Relaxed structures from a DFT study of a Ga vacancy near the interface of SiO2 on the polar faces of GaN

They can include metastable forms and reference structures, such as a clean host or a free molecule. Learned potentials proposed many of the starting structures, and made any amorphous part.

A periodic cell (Ga157H12N150O146Si66, charge -1, net moment 2 μB), relaxed in HSE06:
531
Lattice="11.0371 11.4701 0 -11.9201 11.4701 0 0.483 -0.349 25.1699" pbc="T T T"
N -9.175 8.857 0.448
N 2.298 8.858 0.436
N -3.021 7.215 0.517
N -3.462 18.683 0.501
N -6.888 11.123 0.62
N 4.588 11.125 0.598
N -2.1 4.192 0.708
N 3.218 5.74 0.709
N 0.119 6.489 0.726
N -6.069 8.02 0.702
N 5.406 8.02 0.678
N -2.539 15.66 0.697
N -5.676 16.354 0.732
N 2.781 17.21 0.724
N -0.322 17.956 0.721
N -0.771 9.573 0.834
N 7.716 10.363 0.844
N 5.804 16.358 0.754
N -1.208 21.046 0.819
N -1.168 1.2 0.91
N 1.007 3.477 0.857
N -3.762 10.361 0.858
N -10.032 11.94 0.855
N 1.445 11.938 0.854
N -1.611 12.669 0.916
N -4.726 13.404 0.908
N 6.753 13.407 0.901
N 0.565 14.947 0.861
N -7.814 14.199 0.971
N 3.665 14.198 0.973
Ga -7.407 9.357 1.232
Ga 4.068 9.358 1.22
Ga -1.664 19.217 1.245
Ga -3.467 5.441 1.274
Ga 1.883 7.071 1.274
Ga -1.223 7.745 1.265
Ga -4.281 8.555 1.337
Ga 7.188 8.553 1.314
Ga -10.451 10.098 1.325
Ga 1.028 10.095 1.328
Ga -3.913 16.907 1.252
Ga 1.438 18.54 1.275
Ga -2.506 2.44 1.447
Ga 2.762 4.006 1.443
Ga -0.357 4.749 1.373
Ga 4.994 6.208 1.364
Ga -5.165 11.594 1.401
Ga 6.308 11.594 1.381
Ga -8.205 12.364 1.367
Ga 3.274 12.359 1.363
Ga -2.947 13.913 1.446
Ga 2.319 15.471 1.446
Ga -0.803 16.218 1.372
Ga 4.554 17.679 1.381
Ga 0.56 1.712 1.508
Ga -2.026 10.898 1.503
Ga 9.454 10.897 1.487
Ga 0.119 13.181 1.508
Ga -6.046 14.667 1.53
Ga 5.434 14.662 1.534
N 1.898 7.054 3.25
N -1.231 7.781 3.249
N -7.391 9.323 3.228
N 4.079 9.333 3.194
N -3.87 16.964 3.233
N -1.668 19.256 3.226
N -0.337 4.73 3.326
N -3.424 5.501 3.261
N 4.982 6.248 3.285
N -4.292 8.541 3.286
N 7.177 8.534 3.261
N 1.016 10.077 3.283
N 6.299 11.596 3.333
N -8.247 12.366 3.341
N 3.23 12.368 3.336
N -0.782 16.204 3.326
N 4.541 17.732 3.319
N 1.453 18.524 3.254
N 0.577 21.546 3.285
N 0.576 1.681 3.424
N 2.76 3.983 3.37
N 9.414 10.847 3.405
N -2.066 10.853 3.422
N -5.173 11.597 3.356
N 0.135 13.156 3.425
N -2.974 13.917 3.394
N 8.504 13.91 3.396
N -6.057 14.666 3.439
N 5.421 14.666 3.444
N 2.319 15.455 3.376
Ga 0.123 6.53 3.91
Ga -2.973 7.265 3.943
Ga -6.068 8.055 3.929
Ga -9.135 8.822 3.936
Ga 2.354 8.824 3.943
Ga 7.619 10.298 3.927
Ga -0.33 18.004 3.908
Ga -3.429 18.739 3.88
Ga -1.186 21.016 3.946
Ga 0.997 3.48 4.003
Ga -2.107 4.243 3.97
Ga -5.166 5.001 3.985
Ga 3.223 5.78 3.96
Ga 5.389 8.047 3.954
Ga -0.739 9.547 3.952
Ga -3.846 10.321 3.978
Ga -6.939 11.086 3.968
Ga 4.536 11.076 3.961
Ga -10.014 11.854 3.971
Ga 1.464 11.851 3.97
Ga -1.638 12.648 4.029
Ga 9.839 12.638 4.03
Ga -4.736 13.381 4.016
Ga 6.741 13.367 4.016
Ga -7.842 14.16 4.007
Ga 3.636 14.153 4.009
Ga 0.55 14.953 4.003
Ga -2.558 15.723 3.969
Ga -5.615 16.48 3.979
Ga 2.769 17.247 3.954
N 5.309 8.025 5.818
N 7.691 10.547 5.842
N -3.237 18.58 5.801
N 0.991 3.461 5.931
N -2.112 4.244 5.918
N 3.216 5.747 5.896
N 0.123 6.524 5.878
N -2.977 7.277 5.903
N -6.055 8.052 5.899
N -9.127 8.829 5.897
N 2.325 8.845 5.895
N -0.745 9.562 5.902
N -3.85 10.325 5.93
N -6.937 11.091 5.929
N 4.531 11.097 5.92
N -10.026 11.854 5.922
N 1.442 11.859 5.92
N -4.753 13.389 5.95
N 0.548 14.94 5.932
N -2.558 15.717 5.919
N -5.626 16.472 5.921
N 5.86 16.476 5.93
N 2.787 17.236 5.898
N -0.308 17.998 5.88
N -1.166 21.032 5.901
N -1.642 12.637 5.973
N 9.847 12.636 5.975
N 6.723 13.392 5.95
N -7.848 14.162 5.954
N 3.628 14.167 5.956
Ga -0.332 4.735 6.53
Ga 1.919 7.046 6.495
Ga -1.207 7.792 6.536
Ga -2.07 10.822 6.547
Ga -2.988 13.925 6.541
Ga 8.492 13.919 6.541
Ga -0.783 16.21 6.534
Ga 1.468 18.509 6.511
Ga 0.595 1.678 6.571
Ga 2.747 4.002 6.558
Ga -3.427 5.509 6.593
Ga 5.001 6.331 6.553
Ga -4.292 8.548 6.571
Ga -7.366 9.313 6.576
Ga 4.152 9.283 6.555
Ga 1.009 10.082 6.571
Ga 9.447 10.816 6.584
Ga -5.168 11.604 6.57
Ga 6.27 11.604 6.596
Ga -8.271 12.368 6.558
Ga 3.201 12.358 6.555
Ga 0.146 13.147 6.566
Ga -6.072 14.698 6.557
Ga 5.409 14.691 6.558
Ga 2.303 15.466 6.557
Ga -3.907 16.966 6.623
Ga 4.541 17.743 6.574
Ga -1.623 19.286 6.574
Ga 0.581 21.556 6.579
N 1.925 7.045 8.426
N 1.488 18.513 8.437
N 0.608 1.669 8.525
N 2.716 4.01 8.498
N -0.34 4.714 8.473
N 4.988 6.274 8.527
N -1.219 7.796 8.49
N -4.282 8.555 8.536
N 4.122 9.317 8.542
N 1.008 10.092 8.547
N -2.048 10.81 8.496
N 9.444 10.817 8.511
N -5.157 11.609 8.525
N 6.319 11.614 8.533
N -8.277 12.372 8.509
N 3.198 12.37 8.506
N 0.161 13.138 8.522
N -3 13.924 8.467
N 8.478 13.924 8.467
N -6.076 14.702 8.505
N 5.401 14.7 8.504
N 2.275 15.48 8.497
N -0.781 16.187 8.477
N 4.547 17.741 8.536
N -1.645 19.269 8.506
N -3.449 5.508 8.556
N -7.351 9.314 8.551
N -3.887 16.978 8.567
N 0.577 21.562 8.553
N 7.221 8.569 8.677
Ga 0.163 6.52 8.993
Ga -1.655 12.643 9.012
Ga 9.826 12.644 9.021
Ga -0.284 17.989 9.011
Ga -2.106 4.219 9.126
Ga 2.342 8.796 9.123
Ga -6.933 11.134 9.122
Ga 4.546 11.119 9.119
Ga -4.759 13.423 9.129
Ga 6.721 13.413 9.132
Ga -7.87 14.204 9.059
Ga 3.607 14.193 9.057
Ga -2.552 15.696 9.132
Ga 1.89 20.265 9.141
Ga 0.979 3.462 9.183
Ga 3.226 5.781 9.165
Ga -2.967 7.281 9.195
Ga -6.017 8.023 9.204
Ga 5.507 8.042 9.152
Ga -0.73 9.542 9.201
Ga -3.807 10.341 9.165
Ga 7.666 10.306 9.165
Ga -10.013 11.867 9.227
Ga 1.464 11.861 9.217
Ga 0.531 14.93 9.18
Ga -5.663 16.471 9.24
Ga 5.822 16.452 9.24
Ga 2.773 17.24 9.177
Ga -3.435 18.783 9.196
Ga -1.174 21.015 9.219
N 0.218 6.519 10.861
N -1.687 12.651 10.889
N 9.799 12.662 10.895
N -7.931 14.229 10.944
N 3.545 14.226 10.942
N -0.217 17.988 10.877
N -2.123 4.207 11.064
N 3.227 5.764 11.094
N 2.368 8.801 11.075
N -3.739 10.367 11.113
N 7.754 10.396 11.14
N 4.535 11.146 11.104
N -6.944 11.15 11.104
N -4.795 13.425 11.078
N 6.682 13.431 11.079
N -2.562 15.67 11.068
N 2.786 17.233 11.1
N 1.933 20.271 11.088
N 0.899 3.432 11.205
N -2.971 7.269 11.175
N -5.995 8.05 11.224
N 5.474 8.043 11.248
N -0.689 9.484 11.243
N 0.457 14.897 11.2
N -3.393 18.727 11.213
N -9.987 11.878 11.285
N 1.486 11.873 11.277
N -5.701 16.427 11.258
N 5.774 16.427 11.254
N -1.124 20.962 11.253
Ga -7.35 9.341 11.46
Ga 4.133 9.327 11.451
Ga -0.375 4.843 11.596
Ga -0.818 16.307 11.606
Ga 0.439 1.579 11.697
Ga -1.13 7.596 11.655
Ga -1.938 10.905 11.669
Ga 9.537 10.915 11.681
Ga -5.122 11.631 11.692
Ga 6.359 11.629 11.7
Ga -8.172 12.521 11.727
Ga 3.307 12.508 11.714
Ga -0.003 13.042 11.681
Ga -2.998 13.885 11.66
Ga 8.48 13.885 11.657
Ga -6.199 14.596 11.714
Ga 5.276 14.587 11.718
Ga -1.572 19.069 11.665
Ga 2.718 4.005 11.78
Ga -3.458 5.447 11.767
Ga 1.897 7.003 11.764
Ga 2.273 15.463 11.781
Ga -3.897 16.921 11.778
Ga 1.453 18.469 11.781
Ga -4.208 8.62 11.878
Ga 7.268 8.625 11.855
Ga 1.101 10.027 11.909
Ga 0.655 21.505 11.917
Ga 4.913 6.279 11.956
Ga 4.47 17.736 11.956
O -0.849 6.036 13.055
O -1.263 17.467 13.077
O -0.965 11.789 13.176
O 10.528 11.815 13.182
O -7.046 13.521 13.203
O 4.434 13.534 13.203
H 2.721 3.925 13.31
H 1.67 6.94 13.278
H 2.275 15.399 13.311
H 1.247 18.419 13.296
O -5.274 11.318 13.435
O 6.197 11.349 13.449
O -2.964 13.462 13.424
O 8.518 13.481 13.424
O -3.291 5.304 13.558
O -3.717 16.728 13.566
O -4.084 8.95 13.671
O 7.382 8.964 13.661
O -9.995 9.759 13.662
O 1.481 9.765 13.659
O 4.774 6.347 13.791
O 4.336 17.849 13.785
Si -1.872 5.576 14.242
Si -2.091 12.393 14.242
Si 9.386 12.407 14.242
Si -2.303 17.02 14.249
Si -4.407 10.368 14.391
Si 7.067 10.377 14.382
O -2.982 11.124 14.738
O 8.498 11.133 14.727
Si -6.972 13.888 14.806
Si 4.511 13.89 14.806
O 3.151 8.06 14.926
Si 2.381 9.479 14.946
O -5.864 15.087 14.888
O 5.613 15.097 14.893
O 2.706 19.531 14.943
O -1.338 4.257 14.982
Si -9.098 9.481 14.952
O -7.932 10.618 14.974
O 3.544 10.62 14.98
O -1.779 15.709 15.01
Si 3.918 6.652 15.12
Si 3.478 18.126 15.122
O 2.796 5.476 15.328
O -1.865 6.822 15.277
O -8.418 14.379 15.332
O 3.062 14.378 15.33
O 2.363 16.941 15.317
O -2.307 18.28 15.27
O -0.903 1.679 15.469
O -1.333 13.132 15.464
O 0.974 3.487 15.694
O -5.371 10.247 15.702
O 6.112 10.253 15.703
O -6.512 12.659 15.737
O 4.966 12.663 15.74
O 0.538 14.947 15.707
Si -0.593 3.199 15.941
Si 2.483 4.013 15.931
Si 2.046 15.481 15.931
O -4.111 5.821 16.042
Si -6.74 11.071 15.977
Si 4.741 11.072 15.977
Si -1.028 14.649 15.954
O -4.558 17.292 16.036
Si -5.144 15.765 16.172
Si 6.335 15.766 16.178
O 1.515 9.551 16.297
O 1.077 21.035 16.303
Si -2.963 6.925 16.444
Si -3.406 18.392 16.434
O -6.699 6.75 16.537
O 4.775 6.754 16.537
O -3.299 8.499 16.675
O 8.185 8.497 16.669
O -4.017 14.752 16.719
O 7.461 14.75 16.717
O -0.991 9.848 16.863
O -1.431 21.322 16.859
O -6.295 15.891 17.311
O 5.189 15.893 17.321
O -1.132 3.334 17.481
O 2.619 4.1 17.516
Si -2.467 9.63 17.499
Si 0.484 9.573 17.507
Si 9.012 9.63 17.492
O -7.228 10.791 17.492
O 4.252 10.795 17.494
O -1.571 14.774 17.493
O 2.192 15.58 17.514
Si 0.041 21.047 17.509
O -3.376 10.953 17.695
O 8.104 10.953 17.69
Si 5.268 5.913 17.853
O -2.365 6.445 17.867
Si 4.829 17.385 17.858
O -2.81 17.91 17.859
Si -2.659 3.186 18.057
Si -3.104 14.651 18.06
O 0.524 8.152 18.307
O 0.084 19.623 18.301
O -10.584 10.78 18.531
O 0.896 10.78 18.524
O -4.877 6.413 18.69
O 6.599 6.407 18.687
O -3.364 13.271 18.838
O 8.128 13.272 18.831
Si 2.746 4.848 18.92
O 4.063 5.797 18.919
Si 2.309 16.322 18.921
O 3.625 17.274 18.924
O -2.107 9.183 19.018
O 9.375 9.185 19.013
Si -7.042 11.271 19.025
Si 4.441 11.274 19.026
Si -3.915 11.766 19.004
Si 7.568 11.77 18.998
O -3.121 4.345 19.102
Si -3.344 5.952 19.063
O -3.56 15.814 19.102
Si -3.788 17.42 19.057
O 1.459 5.785 19.209
O -5.502 11.716 19.168
O 5.981 11.725 19.164
O 1.019 17.256 19.203
O -7.928 12.608 19.276
O 3.554 12.609 19.283
Si 0.989 7.283 19.596
Si 0.548 18.754 19.591
O 2.901 3.635 19.954
O -7.46 10.029 20.005
O 4.024 10.03 20.006
O 2.46 15.107 19.952
Si -10.729 11.313 20.059
Si 0.751 11.315 20.053
O 2.267 8.028 20.241
O 1.824 19.497 20.24
O 1.65 1.379 20.28
O -3.326 11.066 20.347
O 8.153 11.068 20.342
O 1.207 12.851 20.275
Si -8.792 13.549 20.282
Si 2.686 13.551 20.284
Si -2.045 10.091 20.363
Si 9.433 10.093 20.359
O -3.321 18.083 20.444
O -2.878 6.61 20.453
O -0.783 11.088 20.481
O 10.694 11.09 20.485
O -0.25 7.121 20.649
O -0.692 18.59 20.642
Si -8.613 9.355 20.94
Si 2.868 9.358 20.939
O -9.804 10.44 21.046
O 1.678 10.444 21.039
Si -1.711 7.352 21.297
Si -2.153 18.822 21.288
O -1.995 8.938 21.477
O -2.436 20.408 21.47
O -7.958 13.643 21.658
O 3.514 13.652 21.663
O 4.906 11.513 22.346
O -6.572 11.503 22.357
O -8.236 8.914 22.462
O 3.237 8.921 22.464
O -1.833 6.754 22.821
Si -7.091 12.944 22.808
Si 4.385 12.948 22.808
O -2.271 18.222 22.811
O -5.753 8.962 23.43
O 5.73 8.959 23.401
O 4.928 4.489 23.492
O 1.126 7.649 23.519
O 4.493 15.968 23.504
O -0.86 16.074 23.542
O 0.696 19.115 23.525
O -1.684 2.242 23.618
O -3.114 4.414 23.646
O -0.422 4.608 23.552
O 2.333 5.047 23.554
O 6.975 6.569 23.648
O -5.883 13.716 23.566
O -2.123 13.707 23.612
O 5.591 13.721 23.571
O -3.553 15.879 23.632
O 1.899 16.513 23.566
O 1.122 1.175 23.742
O -4.505 6.571 23.667
O 0.678 12.652 23.747
O 4.275 6.916 23.801
O -3.16 8.64 23.839
O 8.321 8.641 23.826
Si 2.294 8.699 23.787
Ga -5.877 10.701 23.802
O -1.573 10.655 23.845
Ga 5.6 10.696 23.785
O 9.906 10.659 23.835
O -4.133 11.223 23.825
O 7.344 11.222 23.811
O 3.833 18.391 23.821
Si 1.864 20.165 23.788
Ga 0.774 5.899 23.939
Si -2.952 7.056 23.949
O -9.806 10.199 23.878
O 1.659 10.203 23.873
Ga 0.334 17.364 23.935
Si -3.394 18.526 23.935
O -8.225 12.516 23.952
O 3.251 12.515 23.951
Si -2.123 15.242 24.045
Ga -5.317 15.476 23.961
Ga 6.163 15.478 23.974
Ga -0.624 0.898 24.11
Si -1.684 3.776 24.056
Si 3.78 5.387 24.086
Si -5.741 7.562 24.105
Si 5.735 7.561 24.084
Ga -1.066 12.365 24.114
Si 3.343 16.859 24.1
Si 8.442 10.171 24.249
Si -3.035 10.17 24.263
Si -9.602 11.748 24.269
Si 1.873 11.749 24.268
H 1.499 3.072 25.006
H -0.344 9.344 24.99
H 7.209 13.028 25.047
H 1.058 14.542 25.009
H -0.776 20.821 24.975
H -4.271 13.018 25.054
H -7.255 13.865 25.127
H 4.227 13.865 25.129
